In4 Pd2 Y3 (P-6) was studied in r²SCAN, where its yttrium electric field gradient (Vzz) equals 1.65 ×10²¹ V/m² and its EFG asymmetry (Y) equals 0.85.
Al1 C1 Mn2 Y1 (Cmcm) was studied in r²SCAN, where its aluminum electric field gradient (Vzz) equals -1.62 ×10²¹ V/m², its EFG asymmetry (Al) equals 0.64, its modulus of the aluminum nuclear quadrupole coupling e²Qq/h equals 5.73 MHz, its highest-frequency Al NQR line equals 1.61 MHz, its carbon electric field gradient (Vzz) equals -2.91 ×10²¹ V/m² and its EFG asymmetry (C) equals 0.51.